Computed values

| crystal | symmetry | system | theory | remark | result |
|---|---|---|---|---|---|
| ZrO2 (polar orthorhombic, No. 29) doped with Sc and Nb on 3.12% and 3.12% of the cation sites respectively | - | unstressed, one Zr30ScNbO64 SQS, uniform polarization inversion, polar → tetragonal → reversed polar | DFT-PBEsol | the same calculation in r2SCAN+rVV10 missed its lab check; real films switch at far lower fields | intrinsic coercive field from max. dE/dP along the path, forward switching 10.4 MV/cm; intrinsic coercive field for backward switching, from the steepest slope of the energy path 10.6 MV/cm |
| gaseous CF3Br⁺ | - | doublet, cation of: bromotrifluoromethane | ωB97X-D3(BJ) | a structure keeps a stray imaginary mode | distance from central C to ligand F 1.276 Å; C-Br internuclear distance 2.251 Å; minimum Br-C-F angle 101 °; max. bond angle Br-C-F 104 °; min ∠F-C-F 115 °; largest fluorine–carbon–fluorine bond angle 116 ° |
| bare RuAl(110) | - | O atom (bonded to C and Si, and to Ru of the surface) of intact adsorbed Si(OEt)4, coverage 1.00 per nm² | PBEsol ΔSCF on r2SCAN+rVV10 geometries | its lab check passed, but had no case like this; at best metastable, as a reacted form is lower | oxygen 1s electron binding energy below the Fermi level after calibration against a single experimental peak 532.07 eV |
| (10-10) surface of fluorinated wurtzite-type ZnO, 11.9 F atoms/nm² | - | ligand transfer F* + Al(C2H5)3 → C2H5* + AlF(C2H5)2, which hands C2H5 to a top Zn atom (originally bonded to 4 F and 1 O), periodic surface cell, 1.34 nm² in area | HSE06-D3(BJ)//r2SCAN+rVV10 | r2SCAN+rVV10 missed its lab check on barriers; a higher saddle may lie on the way; a lower path may exist; a structure isn't fully relaxed; its electronic state is in doubt; the surface is metastable, as it has a lower form | intrinsic activation energy (relative to the adsorbed reactant) 0.01 eV |
| amorphous InGaZnO4 (cooled at 3 K/ps) | - | Zn atom (bonded to 4 O; 3.64 Å from the defect) at an O vacancy (charge 0; the missing O was bonded to 1 In, 1 Ga and 1 Zn; nearest metals In at 1.7 Å, Zn at 2.0 Å, Ga at 2.1 Å, Zn at 2.8 Å and Ga at 3.1 Å) | DFT-r2SCAN | such values missed their lab check; a learned potential made the glass; it may ionize in a larger cell; the sign means little, as η is near 1 | ⁶⁷Zn C_Q -23.6 MHz; EFG tensor asymmetry 0.93 |
| Mo(NMe2)4 adsorbed on W(110), with half a layer of O in threefold hollows (2×1) | - | molecular adsorption, coverage 0.88 nm⁻² | r2SCAN+rVV10 | - | shortest N-W bond length between adsorbate and surface 2.29 Å; shortest Mo-O bond length between adsorbate and surface 2.13 Å; largest change in molybdenum-nitrogen bond length on adsorption 0.270 Å; largest change in carbon-nitrogen bond length on adsorption 0.021 Å; largest change in carbon-hydrogen bond length on adsorption -0.017 Å |
| free-standing Hf0.5Zr0.5O2 slab (parent phase: monoclinic P21/c, orientation: (010), cation layers: 6) | - | Hf and Zr ordered in alternating planes, 2 × (O → 2 F) per face per 27 Å² surface cell | r2SCAN+rVV10 | not checked against measurements; the k-mesh can miss a band edge | VBM depth below the mean vacuum level of the two faces 9.13 eV; average electron affinity (EA) of the top and bottom surfaces 4.70 eV; theoretical electronic band gap (counting any surface states) 4.43 eV |
| a free-standing (100) film of 8 cation layers cut from tetragonal (P42/nmc) HfO2 | - | indexed on a 3.6 × 3.6 × 5.2 Å cell, with 3 NH3 taken up on each face per 37 Å² cell | r2SCAN on r2SCAN+rVV10 geometries | not checked against measurements; rough, as the bare film leaves this phase | total-energy change on adsorption per NH3 added to the pristine slab (negative if stabilizing) -0.801 eV |
| one Pt atom on free-standing graphene with a hexavacancy (one ring removed) | - | - | r2SCAN+rVV10 | not checked against measurements; the atom falls into the opening, which then holds it; leaving the opening costs more | activation energy for penetration of the sheet from the site where it lands 0.00 eV |
| α-quartz SiO2 | P3221 | C on O's site next to C on O's site, charge 0, atom: Si with 3 O at 1.60 to 1.63 Å and 1 C at 1.86 Å, 1.9 Å from the defect | r2SCAN ΔSCF | such values missed their lab check; the frozen core may make Si's shifts 10 to 20% too large | change in silicon 2p binding energy from its perfect-crystal value -0.87 eV; Si 2p initial-state CLS vs. defect-free bulk -0.46 eV; core-hole screening component of the silicon 2p XPS chemical shift vs. the defect-free crystal -0.41 eV |
| gas-phase electron–ReO(NH2) collision process yielding the Re(NH2)⁺ fragment ion, a neutral O atom and 2 free electrons | - | - | B2GP-PLYP-D3(BJ)//ωB97X-D3(BJ) | not checked against measurements | E_th (thermochemical, 0 K) 14.16 eV |
| bare TiSi2 (001) substrate (C54 phase) | - | surface Si atom (bonded to Si and 4 Ti, and to Si of the adsorbate; 0.2 Å above the adsorbate-free surface's top heavy atom) beside intact adsorbed SiH2(NEt2)2, 0.64 nm⁻² coverage | RPBE ΔSCF on r2SCAN+rVV10 geometries | its lab check passed, but had no case like this; the thin slab distorts; the surface is metastable, as it has a lower form; partly dissociated, with a bond stretched by over 18% | silicon 2p3/2 electron binding energy below the Fermi level after calibration against a single experimental peak 99.25 eV; Si 2p3/2 binding energy shift relative to the substrate peak 0.17 eV |
| partially F-substituted Si(100)-(2×1) with one OH and one H per dimer and all OH on the same side of the row, 2.5 OH nm⁻² exchanged for F | - | reaction OH(surface) + HF(g) → F(surface) + H2O(g), periodic surface cell, 1.18 nm² in area | HSE06//r2SCAN+rVV10 | r2SCAN+rVV10 missed its lab check on metals | average reaction energy from zero to this coverage -0.36 eV; avg. reaction energy, initial coverage 1.7 nm⁻², final coverage as stated -0.35 eV |
| AlN(10-10) slab with a single H adsorbed on every top-layer N and a single NH2 on every top-layer Al | - | band of the symmetric N-H stretch of weakly hydrogen-bonded NH2 bonded to Al and Hf (one mode per cell) at the reacting site after the step N-H* + Hf(NMe2)4 → N-Hf(NMe2)3* + HNMe2, computational cell 0.9 nm² in area | r2SCAN+rVV10 | noisy force constants; the product may have lower forms; rough for a hydrogen-bonded group | Morse-corrected vibrational frequency 3205 1/cm |
| elementary step AlH(CH3)Cl* → AlH(CH3)* + Cl* at the Al/Ir-terminated (110) surface of IrAl | - | - | optB88-vdW//rev-vdW-DF2 | the same calculation in rev-vdW-DF2 missed its lab check; a bond is so stretched that an adsorbate may be little more than its pieces; the top lies below the separated reactants or products | activation energy from the adsorbed reactant 0.29 eV |
| reaction Ti(CH3CH(CH2)CH3)CpCl2* → Ti(CH3C(CH2)CH3)CpCl2* + H* on Al-terminated Al3Ti(110) | - | - | rev-vdW-DF2 | this method missed its lab check; the barrier may be too low, as DFT didn't follow the whole path | activation energy from the adsorbed reactant 0.73 eV |